DFT results

- barium hexafluoroantimonate (BaSb2F12) (space group P-1, triclinic): r2SCAN+rVV10 ∂E_g/∂p -4.8 meV/GPa, computed volume deformation potential of the band gap a_V 0.13 eV, computed hydrostatic deformation potential of the lowest direct gap (dE/d ln V) 0.13 eV, bulk modulus −V(∂P/∂V) 27.7 GPa
- CoAgF3 (space group R-3c, rhombohedral): r2SCAN+U ∂E_g/∂p -4.7 meV/GPa, computed volume deformation potential of the band gap a_V 0.43 eV, computed hydrostatic deformation potential of the lowest direct gap (dE/d ln V) 0.47 eV, log-log slope of magnetic moment versus volume 0.05, bulk modulus −V(∂P/∂V) 92.8 GPa
- Cd4Te3Se (space group R3m): r2SCAN+rVV10 ∂E_g/∂p 34.7 meV/GPa, computed volume deformation potential of the band gap a_V -1.56 eV, computed hydrostatic deformation potential of the lowest direct gap (dE/d ln V) -1.56 eV, bulk modulus −V(∂P/∂V) 44.9 GPa
- C10H11MnO3 (space group P21/m): r2SCAN+rVV10 ∂E_g/∂p -9.6 meV/GPa, computed volume deformation potential of the band gap a_V 0.12 eV, computed hydrostatic deformation potential of the lowest direct gap (dE/d ln V) 0.01 eV, bulk modulus −V(∂P/∂V) 12.0 GPa
- BaYFe2O5 (space group P4/mmm): r2SCAN+U ∂E_g/∂p 28.8 meV/GPa, computed volume deformation potential of the band gap a_V -4.08 eV, computed hydrostatic deformation potential of the lowest direct gap (dE/d ln V) -4.61 eV, log-log slope of magnetic moment versus volume 0.07, bulk modulus −V(∂P/∂V) 142 GPa
- Ti2Ba5N6 (space group P-1, triclinic): r2SCAN meta-GGA ∂E_g/∂p 21.6 meV/GPa, computed volume deformation potential of the band gap a_V -1.37 eV, computed hydrostatic deformation potential of the lowest direct gap (dE/d ln V) -0.93 eV, bulk modulus −V(∂P/∂V) 63.2 GPa
- barium hexafluoroplatinate (BaPtF6) (space group R-3m, rhombohedral): r2SCAN meta-GGA ∂E_g/∂p 6.3 meV/GPa, computed volume deformation potential of the band gap a_V -0.36 eV, computed hydrostatic deformation potential of the lowest direct gap (dE/d ln V) -0.77 eV, bulk modulus −V(∂P/∂V) 57.0 GPa
- Cs2NaC6N9 (space group P63/m): r2SCAN meta-GGA ∂E_g/∂p 91.1 meV/GPa, computed volume deformation potential of the band gap a_V -1.38 eV, computed hydrostatic deformation potential of the lowest direct gap (dE/d ln V) -1.47 eV, bulk modulus −V(∂P/∂V) 15.1 GPa
- Ru2AsP3 (space group Pm): r2SCAN meta-GGA ∂E_g/∂p -1.8 meV/GPa, computed volume deformation potential of the band gap a_V 0.34 eV, computed hydrostatic deformation potential of the lowest direct gap (dE/d ln V) -1.26 eV, bulk modulus −V(∂P/∂V) 186 GPa
- disulfur dibromide (S2Br2) (space group Aea2, orthorhombic): r2SCAN+rVV10 ∂E_g/∂p -204 meV/GPa, computed volume deformation potential of the band gap a_V 2.04 eV, computed hydrostatic deformation potential of the lowest direct gap (dE/d ln V) 1.31 eV, bulk modulus −V(∂P/∂V) 10.0 GPa
- Mg4B6O12S (space group I-43m, cubic): r2SCAN meta-GGA ∂E_g/∂p 46.2 meV/GPa, computed volume deformation potential of the band gap a_V -8.13 eV, computed hydrostatic deformation potential of the lowest direct gap (dE/d ln V) -8.13 eV, bulk modulus −V(∂P/∂V) 176 GPa
- AgPdInO4 (space group Imma): r2SCAN meta-GGA ∂E_g/∂p 6.5 meV/GPa, computed volume deformation potential of the band gap a_V -0.87 eV, computed hydrostatic deformation potential of the lowest direct gap (dE/d ln V) -0.72 eV, bulk modulus −V(∂P/∂V) 135 GPa
- iron oxyfluoride (FeOF) (space group Pnma, orthorhombic): r2SCAN+U ∂E_g/∂p 6.5 meV/GPa, computed volume deformation potential of the band gap a_V -0.65 eV, computed hydrostatic deformation potential of the lowest direct gap (dE/d ln V) -0.42 eV, log-log slope of magnetic moment versus volume 0.10, bulk modulus −V(∂P/∂V) 99.4 GPa
- TiZrCa2O6 (space group P21/c, monoclinic): r2SCAN meta-GGA ∂E_g/∂p 13.3 meV/GPa, computed volume deformation potential of the band gap a_V -2.34 eV, computed hydrostatic deformation potential of the lowest direct gap (dE/d ln V) -2.34 eV, bulk modulus −V(∂P/∂V) 176 GPa
- Bi3RbS5 (space group Pnma, orthorhombic): r2SCAN+rVV10 ∂E_g/∂p 4.3 meV/GPa, computed volume deformation potential of the band gap a_V -0.15 eV, computed hydrostatic deformation potential of the lowest direct gap (dE/d ln V) 0.14 eV, bulk modulus −V(∂P/∂V) 35.2 GPa
- VNbBa2O6 (space group I4/mmm, tetragonal): r2SCAN+U ∂E_g/∂p -23.5 meV/GPa, computed volume deformation potential of the band gap a_V 3.87 eV, computed hydrostatic deformation potential of the lowest direct gap (dE/d ln V) 3.26 eV, log-log slope of magnetic moment versus volume 0.45, bulk modulus −V(∂P/∂V) 165 GPa
- C18H12F4 (space group P-1, triclinic): r2SCAN+rVV10 ∂E_g/∂p -123 meV/GPa, computed volume deformation potential of the band gap a_V 1.46 eV, computed hydrostatic deformation potential of the lowest direct gap (dE/d ln V) 1.12 eV, bulk modulus −V(∂P/∂V) 11.8 GPa
- ThSe2Cl2 (space group C2/m, monoclinic): r2SCAN+rVV10 ∂E_g/∂p -208 meV/GPa, computed volume deformation potential of the band gap a_V 3.85 eV, computed hydrostatic deformation potential of the lowest direct gap (dE/d ln V) 3.49 eV, bulk modulus −V(∂P/∂V) 18.5 GPa
- Mg3LaP3 (space group R-3, rhombohedral): r2SCAN meta-GGA ∂E_g/∂p -13.8 meV/GPa, computed volume deformation potential of the band gap a_V 0.86 eV, computed hydrostatic deformation potential of the lowest direct gap (dE/d ln V) 0.23 eV, bulk modulus −V(∂P/∂V) 62.4 GPa
- Sr2CoO6H6 (space group P21/c, monoclinic): r2SCAN+U ∂E_g/∂p -27.9 meV/GPa, computed volume deformation potential of the band gap a_V 1.63 eV, log-log slope of magnetic moment versus volume 0.02, bulk modulus −V(∂P/∂V) 58.4 GPa
- Er2Ba3O5Cl2 (space group I4/mmm, tetragonal): r2SCAN meta-GGA (remark: 4f levels left out) ∂E_g/∂p -19.5 meV/GPa, computed volume deformation potential of the band gap a_V 1.38 eV, computed hydrostatic deformation potential of the lowest direct gap (dE/d ln V) 1.34 eV, bulk modulus −V(∂P/∂V) 70.6 GPa
- NbLaBa2O6 (space group R-3, rhombohedral): r2SCAN meta-GGA ∂E_g/∂p 15.9 meV/GPa, computed volume deformation potential of the band gap a_V -2.04 eV, computed hydrostatic deformation potential of the lowest direct gap (dE/d ln V) -3.04 eV, bulk modulus −V(∂P/∂V) 129 GPa
- silver bismuth sulfide (AgBiS2) (space group R-3m, rhombohedral): r2SCAN+rVV10 ∂E_g/∂p 100 meV/GPa, computed volume deformation potential of the band gap a_V -4.36 eV, computed hydrostatic deformation potential of the lowest direct gap (dE/d ln V) 0.79 eV, bulk modulus −V(∂P/∂V) 43.4 GPa
- cesium hexafluorobromate (CsBrF6) (space group R-3, rhombohedral): r2SCAN meta-GGA ∂E_g/∂p -21.9 meV/GPa, computed volume deformation potential of the band gap a_V 0.30 eV, computed hydrostatic deformation potential of the lowest direct gap (dE/d ln V) 0.30 eV, bulk modulus −V(∂P/∂V) 13.8 GPa